Simulation summary

CHGNet 0.3.0 (machine-learned potential) predicts that ZnNi4O8 (R-3m, No. 166) has a bulk modulus of 71 GPa.

r2SCAN meta-GGA gives AgSrAs (Immm, No. 71) a bulk modulus of 52 GPa.

MACE-MPA-0 (machine-learned potential) predicts that AuCdTi4 (Pmmn, No. 59) has a bulk modulus of 113 GPa.

PET-OMat-S (machine-learned potential) gives Pt3Ni5 (P4/mmm) a bulk modulus of 210 GPa.

SevenNet-l3i5 (machine-learned potential) predicts that RhVTa5Sb (Pmm2, No. 25) has a bulk modulus of 183 GPa.

HSE06 hybrid DFT predicts that Ti2N2S (P-3m1) has a bulk modulus of 188 GPa.

r2SCAN meta-GGA gives Mn8Ir (I4/mmm, No. 139) (at the lattice parameters of IrNi8) a bulk modulus of 299 GPa.

PET-OMat-S (machine-learned potential) predicts that Hg2Cd3S4Te (R3m) has a bulk modulus of 46 GPa.